Formula	System	Method	Remark	Result
Mo((CH3)3CN)(N(CH3)2) adsorbed on Mo(110)	-	RPBE//rev-vdW-DF2	the same calculation in rev-vdW-DF2 missed its lab check	formation energy (against Mo(s), CH4(g), NH3(g) and H2(g)) 5.71 eV
hydroxylated h-La₂O₃(0001) with 10.0 OH nm⁻²	S atom (in C2H5S; bonded to C, and to La of the surface; accepting 4 H bonds from O) of reacted EtSH (split into C2H5S (on La) and H (on O)), θ = 0.83 nm⁻²	HSE06 ΔSCF on r2SCAN+rVV10 geometries	not checked against measurements; one of several forms of this termination; the surface is metastable, as it has a lower form; other products may be lower; a little less sure, as it converged slowly	core-level S 2p3/2 binding-energy shift (relative to S bonded to H and C in gaseous EtSH) -4.34 eV
amorphous Hf2Si2O5N2	reaction Si-O + H2O → Si-OH + H-O of one molecule with one Si-O bond, at one 1.59 Å bond picked as typical, with the attacked Si bonded to 3 O and 1 N, and the leaving O to 2 Si at an angle of 171° to the bond	r2SCAN+rVV10	this method missed its lab check on reaction energies; a learned potential made the glass; other bonds change too; the search is unsure in glasses with a metal; the attacked bond doesn't fully break	reaction energy (from the free gas and the empty glass, negative if favourable) 0.72 eV
isolated neutral Se–Cs atom pair	lowest electronic state found, head-on collision, vs. center-of-mass energy	scalar-relativistic LDA	not checked against measurements	distance of closest approach (at 1000 eV) 0.681 Å; distance of closest approach (at 3000 eV) 0.4786 Å
β-Si₃N₄(0001) with 6.0 NH₂/nm² and 6.0 NH/nm²	band of the antisymmetric C-H stretch of CH3 bonded to O (5 modes per cell) at the reacting site after the step N-H* + Hf(OMe)4 → N-Hf(OMe)3* + MeOH, slab model with a cell area of 1.5 nm²	PBEsol	such values missed their lab check in r2SCAN+rVV10; the product may have lower forms	harmonic wavenumber (intensity-weighted mean) 2917 cm-1
an O vacancy near the interface of amorphous Al2O3 on amorphous In3GaZn2O8	3.2 Å into the amorphous Al2O3 from interface 1, at a site bonded to 3 Al, Fermi level at the VBM of amorphous In3GaZn2O8, against O2 molecules	HISS	one site in one model; not converged with the cell's size; a lower structure may be missing; not checked against measurements	formation energy (charge +2) -2.43 eV
P21/c-phase ZrO₂ with 12.5% of cation sites Y, 6.25% of cation sites Si and 3.12% of O sites vacant to compensate charge	fully relaxed Zr₂₆Y₄Si₂O₆₂ supercell, one special quasi-random structure	r2SCAN+rVV10	the monoclinic phase is strongly distorted	effective coordination number of O 3.0; mean bond length of O 2.075 Å
the aqueous cleavage of the Si-C bond of Si(OH)3-CH=CH2 (a cluster model of a low-k film, as made or after a plasma) by water	3 further explicit waters, in pure water, direct path with no adduct	LC-ωPBE-D3(BJ)/SMD//B3LYP-D4	this method missed its lab check; a lower path may exist	Gibbs energy barrier at 25 °C (largest rise from the reactants or any minimum reached first) 166.9 kJ/mol; log10 of the Eyring rate per bond in s⁻¹ (25 °C, in pure water) -16.4
fluorine-terminated silicon (111) with one Si-F bond per top-layer atom	etch step (*Si)3SiF + H2O(g) → (*Si)3Si(OH) + HF(g) (H2O replacing F), lateral cell size: 1.15 nm²	r2SCAN+rVV10	-	length of the new Si-O bond in the product 1.64 Å
amorphous SiO₂ with 4.1 OH per 100 Å² of surface	reaction C5H9O2* + H* → tBuCOOH at a full inhibitor layer of pivalic acid (bound by tBuCOOH + OH* → C5H9O2* + H2O; 2.8 per nm²), 1.45 nm² periodic slab model	transition-state theory on ωB97M-V//r2SCAN+rVV10	r2SCAN+rVV10 missed its lab check on layers' densities and losses; an approximate top, which may be no true saddle; an unconfirmed saddle; one patch of a glass that a learned potential made; the saddle covers only part of the step; the slab has a lower form; with estimated vibrations	Arrhenius activation energy of the forward reaction (250 °C) 1.23 eV; log10 of the rate constant of the forward reaction in s⁻¹ (250 °C) 1.3; log10 of the reverse rate constant in s⁻¹ (250 °C) 11.5
layered hexagonal (held flat) Al0.75Sc0.25N with B on 8.33% of the cation sites	clamped to the wurtzite phase's (0001) plane at -3% biaxial strain, one quasi-random Al32Sc12B4N48 cell	LDA	not checked against measurements	energy relative to the wurtzite film 319.1 meV per formula unit
gas-phase dissociation IrCp(NH3) → IrCp + NH3	-	r2SCAN-D4//ωB97X-D3(BJ)	not checked against measurements	bond dissociation energy at 0 K 1.61 eV
water-solvated [Ce(HO₂)₃(H₂O)₃] complex	roughly tricapped trigonal prismatic, doublet, ligand bound by 3 O and 3 OH, protonated at coordinated O ×3; ligand, in any protonation state: peroxide	B3LYP-D4/C-PCM with 12 explicit outer waters	-	mean bond length from Ce to the ligand's O 2.432 Å; mean bond length from Ce to the ligand's OH 2.594 Å; mean bond length from Ce to water 2.629 Å; number of hydrogen bonds donated to the outer waters 9; number of hydrogen bonds accepted from the outer waters 9
cyclo[CCHCHCHCH]* → CHCHCHCCH* on Si-terminated NiSi₂(111)	-	r2SCAN+rVV10//rev-vdW-DF2	not checked against measurements	reaction energy (each species adsorbed separately) 0.75 eV
isolated neutral Rh–In atom pair	lowest state found, E(AB) − E(A) − E(B)	scalar-relativistic ωB97M-V	not checked against measurements	interaction energy (0.35 Å apart) 8587.8 eV; interaction energy (0.4 Å apart) 5901.3 eV; interaction energy (0.45 Å apart) 4241.6 eV; interaction energy (0.5 Å apart) 3148.3 eV; interaction energy (0.6 Å apart) 1798.4 eV; interaction energy (0.7 Å apart) 1026.5 eV
Ru(0001) (clean) vs. a-SiO₂ (4.1 OH nm⁻²)	initial uptake of bis(cyclopentadienyl)ruthenium after the inhibitor butylphosphonic acid (100 Pa; a layer with a one-molecule gap in each cell wherever it stays), partial pressure of the precursor: 10 Pa	transition-state theory on rev-vdW-DF2//r2SCAN+rVV10 (no better than guessing on published processes)	this method missed its lab check on sticking probabilities; first steps on ideal surfaces, not a film's selectivity; one patch of a glass that a learned potential made; the slab has a lower form; this approach missed its lab check on selectivity; uptake on Ru(0001) is rough	log10 of the uptake rate on Ru(0001) over that on SiO2 (150 °C) -1.7; log10 of the uptake rate on Ru(0001) over that on SiO2 (250 °C) -1.3
*AlHI₂ → *AlI₂ + *H on the Al/Ir-terminated IrAl(110) facet	-	optB88-vdW//rev-vdW-DF2	the same calculation in rev-vdW-DF2 missed its lab check	energy of the transition state relative to the gas-phase reactant -3.01 eV
the aqueous cleavage of the Zr-N bond of Zr(OH)3-NHZr(OH)3 (a cluster model of the oxidised surface of a nitride of Zr) by H3PO4	3 further explicit waters, etchant at 1 mol/L, a path on which the metal first binds the new group	ωB97M-V/C-PCM//B3LYP-D4	this method missed its lab check; the change with temperature is unreliable; rough, as its top isn't a saddle; the metal has fewer neighbors than in many solids, so may react far more easily than its film; the metal may hold too few waters; ωB97M-V's barriers on metals are below measured ones; forms with a further bridge, which can be much lower, were left out	log10 of the Eyring rate per bond in s⁻¹ (80 °C, 1 mol/L of etchant) 0.8; log10 of the Eyring rate per bond in s⁻¹ (160 °C, 1 mol/L of etchant) 3.0
reaction Al(EtCp)I2* → Al(EtCp)I* + I* on Al/Co-terminated CoAl(110)	-	r2SCAN+rVV10//rev-vdW-DF2	the same calculation in rev-vdW-DF2 missed its lab check; a bond is so stretched that an adsorbate may be little more than its pieces; the barrier may be far too high, as the path may not begin at the reactant's lowest pose; the slab's lower magnetic state isn't used	activation barrier from the adsorbed reactant 0.74 eV
corundum (Al₂O₃)	defect pair of a hydrogen interstitial and a hydrogen interstitial, defect charge 0, local symmetry Ci	PBEsol at r2SCAN's lattice	-	bond length H-H (at the defect) 0.739 Å
amorphous multicomponent oxide with In, Ga and Zn cations in a mole ratio of 10:1:1	In atom (bonded to 6 O; 3.53 Å from the defect) at interstitial H (charge +1; as a hydroxyl; nearest metals In at 2.5 Å, In at 2.6 Å, Zn at 2.8 Å, In at 3.1 Å and Ga at 3.3 Å)	r2SCAN	not checked against measurements; a learned potential made the glass; without the cell's charged background, about 0.2 eV higher per unit of positive charge; with the core hole its sign may differ	initial-state In 1s binding-energy shift (relative to its element's mean in the defect-free film) -0.03 eV; initial-state In 1s binding-energy shift (relative to the same atom without the defect) 0.14 eV
Ga-Zn-O in the amorphous phase (Ga:Zn at. ratio 2:1)	Ga atom (bonded to 4 O at 1.81 to 1.91 Å), quenched, defect-free, sample ID 1	r2SCAN	such values missed their lab check; a learned potential made the glass	quadrupole coupling C_Q of ⁷¹Ga -19.1 MHz; field-gradient asymmetry η 0.83
anatase TiO₂:Y,Sb (1 Y and 1 Sb at Ti sites, 8-formula-unit cell)	lowest-energy arrangement identified, zero stress, space group P1, ideal anatase setting with a ≤ b, monodomain, clamped (constant-strain) response at 0 K	PBEsol	the same calculation in r2SCAN+rVV10 missed its lab check; functionals disagree on whether it's polar; the cell is polar, so this may be a frozen ferroelectric's response	mean static permittivity 39.1; static permittivity along a 40.0; static permittivity along b 55.7; static permittivity along c 21.5
SrTiO₃ (perovskite, 8 f.u. cell, 4 Ca in place of Sr)	single SQS, (110) film under +2% biaxial strain, space group P1	r2SCAN+rVV10	not checked against measurements; for one orientation of the dopants	mean in-plane stress (positive if tensile) 6.5 GPa